First-principles data

Task: estimate the r2SCAN+U result for CsGaNpBr₆ (P312).
Answer: magnitude of the Np spin magnetic moment with spin-orbit coupling 2.86 μB and net μ_spin (SOC) 2.88 μB per formula unit

Q: What does r2SCAN+rVV10 give for Ce₄SnSe₃ (I4/mmm)?
A: The magnitude of the Ce spin magnetic moment with spin-orbit coupling is 1.04 μB.

Q: What does r2SCAN meta-GGA give for TaFeAs (Pnma)?
A: The magnitude of the Fe spin magnetic moment with spin-orbit coupling is 1.48 μB.

Task: estimate the r2SCAN+rVV10 result for Rb3La2PuS6 (C2/m).
Answer: magnitude of the Pu spin magnetic moment with spin-orbit coupling 4.57 μB and net μ_spin (SOC) 4.86 μB per formula unit

Q: What does r2SCAN meta-GGA give for Ba₄EuPt₃O₁₂ (C2/m)?
A: The magnitude of the Eu spin magnetic moment with spin-orbit coupling is 5.83 μB and the net μ_spin (SOC) is 5.14 μB per formula unit.

Task: estimate the r2SCAN+U result for BiCr₂WO₈ (Cmmm).
Answer: magnitude of the Cr spin magnetic moment with spin-orbit coupling 2.41 μB and net μ_spin (SOC) 0.27 μB per formula unit

Q: What does r2SCAN meta-GGA give for CoPt4Cu (P4/mmm)?
A: The magnitude of the Co spin magnetic moment with spin-orbit coupling is 2.22 μB.

Q: What does r2SCAN meta-GGA give for K₂CaAtO₆ (Fm3̄m)?
A: The magnitude of the O spin magnetic moment with spin-orbit coupling is 0.16 μB and the net μ_spin (SOC) is 1.00 μB per formula unit.

Q: What does r2SCAN meta-GGA give for TaMn₈Ru₃ (P3m1)?
A: The magnitude of the Ta spin magnetic moment with spin-orbit coupling is 0.19 μB and the magnitude of the Ru spin magnetic moment with spin-orbit coupling is 0.11 μB.

Task: estimate the r2SCAN meta-GGA result for Mn2CoSnC (C2/m).
Answer: magnitude of the Mn spin magnetic moment with spin-orbit coupling 2.90 μB and magnitude of the Co spin magnetic moment with spin-orbit coupling 1.38 μB

Q: What does r2SCAN meta-GGA give for MnPd₃Pt₃ (R3̄)?
A: The magnitude of the Mn spin magnetic moment with spin-orbit coupling is 4.12 μB.

Q: What does r2SCAN+U+rVV10 give for Pb3MnBr8 (C222)?
A: The magnitude of the Mn spin magnetic moment with spin-orbit coupling is 4.57 μB and the net μ_spin (SOC) is 5.00 μB per formula unit.

Q: What does r2SCAN meta-GGA give for Y4CoTe (Pnma)?
A: The magnitude of the Co spin magnetic moment with spin-orbit coupling is 1.30 μB.

Q: What does r2SCAN meta-GGA give for Hf₃Fe₂Zn (P4/mmm)?
A: The magnitude of the Fe spin magnetic moment with spin-orbit coupling is 1.42 μB.

Task: estimate the r2SCAN+rVV10 result for Mg₄MnTe₄S (I4̄).
Answer: magnitude of the Mn spin magnetic moment with spin-orbit coupling 4.39 μB

Q: What does r2SCAN meta-GGA give for Ra2NiN2 (I4/mmm)?
A: The magnitude of the Ni spin magnetic moment with spin-orbit coupling is 1.02 μB and the magnitude of the N spin magnetic moment with spin-orbit coupling is 0.28 μB.

Task: estimate the r2SCAN+U result for Ac₂NiSnO₆ (P2₁/c).
Answer: magnitude of the Ni spin magnetic moment with spin-orbit coupling 1.70 μB

Task: estimate the r2SCAN meta-GGA result for Am(CO₃)F (P6̄2m).
Answer: magnitude of the Am spin magnetic moment with spin-orbit coupling 5.24 μB and net μ_spin (SOC) 1.94 μB per formula unit

Task: estimate the r2SCAN+U result for Cs₂PuF₆ (P3̄m1).
Answer: magnitude of the Pu spin magnetic moment with spin-orbit coupling 3.36 μB and net μ_spin (SOC) 3.86 μB per formula unit

Q: What does r2SCAN meta-GGA give for TaNi₄Rh (F4̄3m)?
A: The magnitude of the Ni spin magnetic moment with spin-orbit coupling is 0.40 μB, the magnitude of the Rh spin magnetic moment with spin-orbit coupling is 0.42 μB and the net μ_spin (SOC) is 1.71 μB per formula unit.

Task: estimate the r2SCAN meta-GGA result for FePt₂Ag (R3̄m).
Answer: magnitude of the Fe spin magnetic moment with spin-orbit coupling 3.25 μB, magnitude of the Pt spin magnetic moment with spin-orbit coupling 0.26 μB and net μ_spin (SOC) 3.66 μB per formula unit

Q: What does r2SCAN+U give for Cs2CoTeO6 (C2/m)?
A: The magnitude of the Co spin magnetic moment with spin-orbit coupling is 1.08 μB and the net μ_spin (SOC) is 1.00 μB per formula unit.

Q: What does r2SCAN meta-GGA give for VW₃Cr₄ (P4/mmm)?
A: The magnitude of the V spin magnetic moment with spin-orbit coupling is 1.06 μB and the net μ_spin (SOC) is 0.94 μB per formula unit.

Task: estimate the r2SCAN+U result for CrPa(AsO₄)₂ (Cm).
Answer: magnitude of the Cr spin magnetic moment with spin-orbit coupling 3.30 μB, magnitude of the Pa spin magnetic moment with spin-orbit coupling 0.69 μB and net μ_spin (SOC) 3.19 μB per formula unit

Q: What does r2SCAN+U give for NaBaFeAmO₆ (F4̄3m)?
A: The magnitude of the Fe spin magnetic moment with spin-orbit coupling is 3.81 μB, the magnitude of the Am spin magnetic moment with spin-orbit coupling is 3.31 μB and the net μ_spin (SOC) is 7.86 μB per formula unit.

Q: What does r2SCAN meta-GGA give for Y₂FePt₄Ge₃ (P4̄m2)?
A: The magnitude of the Fe spin magnetic moment with spin-orbit coupling is 3.11 μB.

Q: What does r2SCAN+rVV10 give for Tl₂CePuS₄ (P2/m)?
A: The magnitude of the Ce spin magnetic moment with spin-orbit coupling is 0.97 μB and the magnitude of the Pu spin magnetic moment with spin-orbit coupling is 4.53 μB.

Task: estimate the r2SCAN meta-GGA result for Fe₆NiIr (Cmmm).
Answer: magnitude of the Ni spin magnetic moment with spin-orbit coupling 1.12 μB, magnitude of the Ir spin magnetic moment with spin-orbit coupling 0.83 μB and net μ_spin (SOC) 19.10 μB per formula unit

Task: estimate the r2SCAN+rVV10 result for Li4Pa3Se8 (R-3m).
Answer: magnitude of the Pa spin magnetic moment with spin-orbit coupling 0.87 μB

Task: estimate the r2SCAN+rVV10 result for FrEuBi (P4/nmm).
Answer: magnitude of the Eu spin magnetic moment with spin-orbit coupling 6.93 μB

Task: estimate the r2SCAN meta-GGA result for LiCrHfSe₄ (P2/m).
Answer: magnitude of the Cr spin magnetic moment with spin-orbit coupling 2.93 μB

Task: estimate the r2SCAN+rVV10 result for CrSnTe₃ (R3̄).
Answer: magnitude of the Cr spin magnetic moment with spin-orbit coupling 3.07 μB, magnitude of the Te spin magnetic moment with spin-orbit coupling 0.15 μB and net μ_spin (SOC) 2.54 μB per formula unit